First-principles data

crystal; system; method; remark; ionization rate constant K_iz for Maxwellian electrons at T_e = 2 eV [m³/s]; ionization rate constant K_iz for Maxwellian electrons at T_e = 3 eV [m³/s]; ionization rate constant K_iz for Maxwellian electrons at T_e = 5 eV [m³/s]; ionization rate constant K_iz for Maxwellian electrons at T_e = 10 eV [m³/s]
gaseous Ta(O)Me; name: methyloxotantalum; binary-encounter-Bethe (BEB) theory on Hartree-Fock orbitals with an ωB97M-V threshold; "not checked against measurements; Hartree-Fock's electronic state may differ from DFT's; spin-contaminated"; 8.2e-16; 4.2e-15; 2e-14; 8e-14
gaseous Mo(CO)5(OH2); name: aquapentacarbonylmolybdenum; binary-encounter-Bethe (BEB) theory on Hartree-Fock orbitals with an ωB97M-V threshold; "not checked against measurements; its ionization threshold is unsure; Hartree-Fock's electronic state may differ from DFT's"; 1.2e-15; 6.3e-15; 3e-14; 1.4e-13